Computed values

Within PET-OMat-S (machine-learned potential), Mn2RhGe (P4/mmm) is found to have an elastic tensor component C44 of 87.48 GPa, a Poisson's ratio from the Hill-averaged bulk and shear moduli of 0.282, an aggregate compressional wave velocity VP of 4.692 km s⁻¹, a polycrystalline transverse sound velocity of 2.587 km s⁻¹ and a Debye temperature from elastic constants of 362.8 K. Within MACE-MPA-0 (machine-learned potential), CuPt₄ (I4/m) is found to have an elastic tensor component C44 of 83.97 GPa, a Poisson's ratio from the Hill-averaged bulk and shear moduli of 0.372, an aggregate compressional wave velocity VP of 4.079 km s⁻¹, a polycrystalline transverse sound velocity of 1.841 km s⁻¹ and a Debye temperature from elastic constants of 250.9 K. Within PET-OMAD-S (machine-learned potential), Ti₂TaN₃ (I4/mmm) is found to have an elastic tensor component C44 of 97.73 GPa, a Poisson's ratio from the Hill-averaged bulk and shear moduli of 0.283, an aggregate compressional wave velocity VP of 7.164 km s⁻¹, a polycrystalline transverse sound velocity of 3.943 km s⁻¹ and a Debye temperature from elastic constants of 612.9 K. ScCdAlO₄ (R3m) was studied in PET-OMAD-S (machine-learned potential), where its elastic tensor component C44 equals 20.35 GPa, its Poisson's ratio from the Hill-averaged bulk and shear moduli equals 0.393, its aggregate compressional wave velocity VP equals 6.554 km s⁻¹, its polycrystalline transverse sound velocity equals 2.750 km s⁻¹ and its Debye temperature from elastic constants equals 407.4 K. Within PET-OMat-S (machine-learned potential), Mn4Pd4Ge (I4/mmm) (remark: not the ground state) is found to have an elastic tensor component C44 of 52.61 GPa, a Poisson's ratio from the Hill-averaged bulk and shear moduli of 0.380, an aggregate compressional wave velocity VP of 4.014 km s⁻¹, a polycrystalline transverse sound velocity of 1.766 km s⁻¹ and a Debye temperature from elastic constants of 241.2 K. Within MACE-MPA-0 (machine-learned potential), YZr2Rh (P4mm) is found to have an elastic tensor component C44 of 33.51 GPa, a Poisson's ratio from the Hill-averaged bulk and shear moduli of 0.324, an aggregate compressional wave velocity VP of 4.201 km s⁻¹, a polycrystalline transverse sound velocity of 2.146 km s⁻¹ and a Debye temperature from elastic constants of 254.1 K. Within EAM (force field), Ti₂MoNi (P4/mmm) is found to have an elastic tensor component C44 of 87.53 GPa, a Poisson's ratio from the Hill-averaged bulk and shear moduli of 0.312, an aggregate compressional wave velocity VP of 5.720 km s⁻¹, a polycrystalline transverse sound velocity of 2.990 km s⁻¹ and a Debye temperature from elastic constants of 399.4 K. Within PET-OMAD-S (machine-learned potential), Be₅Se₂Te₃ (I4̄m2) is found to have an elastic tensor component C44 of 54.50 GPa, a Poisson's ratio from the Hill-averaged bulk and shear moduli of 0.230, an aggregate compressional wave velocity VP of 5.016 km s⁻¹, a polycrystalline transverse sound velocity of 2.971 km s⁻¹ and a Debye temperature from elastic constants of 361.2 K. Within SevenNet-l3i5 (machine-learned potential), CdZnAl₄O₈ (R3m) is found to have an elastic tensor component C44 of 52.60 GPa, a maximum phonon frequency at Γ (simulation cell) of 820.1 1/cm, a Poisson's ratio from the Hill-averaged bulk and shear moduli of 0.339, an aggregate compressional wave velocity VP of 7.528 km s⁻¹, a polycrystalline transverse sound velocity of 3.716 km s⁻¹ and a Debye temperature from elastic constants of 568.2 K. Ta4WN5 (P-6m2) was studied in SevenNet-l3i5 (machine-learned potential), where its elastic tensor component C44 equals 133.3 GPa, its Poisson's ratio from the Hill-averaged bulk and shear moduli equals 0.281, its aggregate compressional wave velocity VP equals 5.756 km s⁻¹, its polycrystalline transverse sound velocity equals 3.174 km s⁻¹ and its Debye temperature from elastic constants equals 476.4 K. TiNiSi (P6₃mc) was studied in PET-OMat-S (machine-learned potential), where its elastic tensor component C44 equals 104.9 GPa, its Poisson's ratio from the Hill-averaged bulk and shear moduli equals 0.262, its aggregate compressional wave velocity VP equals 7.170 km s⁻¹, its polycrystalline transverse sound velocity equals 4.069 km s⁻¹ and its Debye temperature from elastic constants equals 566.0 K. Within MACE-MPA-0 (machine-learned potential), V₂MoRh (P4/mmm) is found to have an elastic tensor component C44 of 76.92 GPa, a Poisson's ratio from the Hill-averaged bulk and shear moduli of 0.342, an aggregate compressional wave velocity VP of 6.130 km s⁻¹, a polycrystalline transverse sound velocity of 3.006 km s⁻¹ and a Debye temperature from elastic constants of 414.8 K.